1. decomposition of chemisorbed or physisorbed CH3N(C)CH2CH2N(CH2)CH3 to surface-bound CH3N(C)CH2CH2N(CH)CH3 and H on Al/Ni-terminated NiAl(110): rev-vdW-DF2 (remark: not checked against measurements) energy of reaction with all species adsorbed separately 0.16 eV
2. TiN(001)/a-SiO2/TiN(001) stack with 1.7 excess O nm⁻² and an interstitial F, 2.0 Å from the outermost atomic plane of the electrode at interface 1, 8.6×10¹³ cm⁻²: r²SCAN (remark: one site in one model; not checked against measurements) defect formation energy at the electrode Fermi level, referenced to F2 molecules -4.79 eV
3. bimolecular gas-phase exchange CuCl + SiH(CH3)3 → CuH + SiCl(CH3)3: ωB97M-V//ωB97X-D3(BJ) κ_Eck at 100 °C for the highest-lying TS 1, κ_Eck at 200 °C for the highest-lying TS 1, κ_Eck at 300 °C for the highest-lying TS 1, κ_Eck at 400 °C for the highest-lying TS 1
4. F-modified α-Al2O3(0001) with 15.3 nm⁻² bridge-bonded F, after 2:1 F-for-O substitution of 0.7 O nm⁻², reaction O(surface) + F2(g) → 2 F(surface) + 1/2 O2(g), simulation cell with a 1.37 nm² cross-section parallel to the surface: rev-vdW-DF2//r2SCAN+rVV10 (remark: not checked against measurements; a rebuilt layer, which a real surface needn't reach) ΔEr averaged over coverage from 0 to this value -3.15 eV
5. isolated neutral Ni–Xe diatomic system, lowest state identified, negative values mean the xenon end is negative: scalar-relativistic r2SCAN electric dipole moment at an internuclear distance of 1.3 Å -1.26 D, electric dipole moment at an internuclear distance of 1.4 Å -1.42 D, electric dipole moment at an internuclear distance of 1.5 Å -1.40 D, electric dipole moment at an internuclear distance of 1.6 Å -1.28 D, electric dipole moment at an internuclear distance of 1.8 Å -0.81 D, electric dipole moment at an internuclear distance of 2 Å -0.20 D
6. a-InGaZnO (In:Ga:Zn = 1:1:2), O atom (bonded to 1 In, 1 Ga and 2 Zn; 2.67 Å from the defect) at interstitial H (charge -1; as H on metal; nearest metals Zn at 1.7 Å, In at 1.9 Å, Zn at 3.2 Å, Ga at 3.3 Å and Ga at 3.3 Å): HSE06 on r2SCAN geometries (remark: such values missed their lab check; a learned potential made the glass; usually not the lowest form at this charge) C_Q(¹⁷O) -2.65 MHz
7. o-phase Hf0.5Zr0.5O2(100) on an amorphous SiO2 layer, Zr atom (bonded to 6 O at 2.01 to 2.53 Å; 2.0 Å from the defect's centre; 3.7 Å into the orthorhombic Hf0.5Zr0.5O2 from the interface) at an O vacancy (charge 0; 3.0 Å into the orthorhombic Hf0.5Zr0.5O2 from the interface) in a stack: HSE06 ΔSCF (remark: atoms' shifts narrowly missed their lab check; one small model of the interface; the alloy is an ordered stand-in) core-level Zr 3d binding-energy shift (relative to the mean line inside the orthorhombic Hf0.5Zr0.5O2 without the defect) -1.47 eV
8. aniline adsorbed on amorphous HfO2 with 6.7 F per nm², molecular adsorption, coverage 0.84 nm⁻²: HSE06-D3//r2SCAN+rVV10 (remark: not checked against measurements; one small patch, and a learned potential made the glass; the surface is metastable, as it has a lower form) ΔE_ads (negative means binding) -1.67 eV
9. self-localized holes in the peroxide configuration (q = +2) in an amorphous Ga-Zn-O network with 1 Ga to every 1 Zn, on atoms within a few Å of an O site at the top of the valence band, originally bonded to Zn at 1.86 Å, Ga at 1.97 Å, Zn at 2.01 Å, Zn at 2.01 Å: HSE (remark: a learned potential made the glass; not checked against measurements, and a related check on crystals missed; one site in one model) transition level (2+/0) below Ec 1.79 eV, transition level (2+/0) above Ev 0.76 eV
10. amorphous indium gallium oxide with an atomic In:Ga ratio of 1:2, In atom (with a share of the trapped electrons; neighbours O at 2.13, 2.23, 2.32 and 2.64 Å; nearest metal In at 2.88 Å; 2.04 Å from the defect) at an O vacancy holding one H (charge -1; as H on metal; the missing O was bonded to 4 In; nearest metals In at 2.0 Å, In at 2.1 Å, In at 2.2 Å, In at 2.8 Å and Ga at 3.3 Å): r²SCAN (remark: a learned potential made the glass; metals trap two of the electrons, and in HSE06 such forms are almost never as stable as charge +1) change in s-orbital occupation in the atomic sphere relative to the same atom in the defect-free structure 0.21
11. twinned bicrystal of MnP-type NiSi with fluorine in the interstices of its (110) twin boundary, solute concentration per unit boundary area: 1.47 nm⁻²: r2SCAN + Landauer transport (remark: this method missed its lab check on pure metals' clean boundaries) excess specific resistance relative to the clean boundary 0.45 fΩ m², RA product 1.62 fΩ m², average probability of electron reflection 49.5 %, G/A (Landauer) 0.3056 ×10¹⁵ S/m²
12. Cu(acac)2 adsorbed on Al-terminated θ-CuAl2(001) precovered with 1.6 CH3CH(CH2)CH3 per nm², 1.83 nm² cell, acac: acetylacetonate: rev-vdW-DF2 (remark: a bond is so stretched that an adsorbate may be little more than its pieces; the layer rearranges into a lower form than its reference; a pose with a barely broken bond is lower; an adsorbed state may be short-lived; it may split as it lands) shortest copper-copper bond from adsorbate to surface 2.39 Å, minimum bond length from adsorbed-species copper to surface aluminum 2.54 Å, minimum bond length from adsorbed-species oxygen to surface aluminum 1.79 Å, minimum bond length from adsorbed-species carbon to surface aluminum 2.09 Å, r_max(C–C), adsorbate-internal bonds 1.56 Å, r_max(C–O), adsorbate-internal bonds 1.44 Å